First-principles data

When a hydrogen–hydrogen defect pair (H_i–H_i) in cubic scandia (defect charge 0, C1 point symmetry) is calculated with HSE06 at r2SCAN's lattice (remark: the structure may be metastable in r2SCAN), the H–H bond length at the defect is 0.743 Å.